Computed values

With rev-vdW-DF2, we obtain for the band of the antisymmetric C-H stretch of CH3 bonded to Si (6 modes per cell) at the reacting site before the step O-SiMe3* + AlMe3 → O-AlMe2* + SiMe4 (earlier: SiMe3(NMe2) binds at O-H and loses NMe2 as HNMe2) on α-cristobalite SiO2(101) with 4.9 single silanols per nm² (1.6 nm² cell) (remark: not checked against measurements) an IR intensity per cell from the dynamic dipole normal to the surface of 14 km/mol.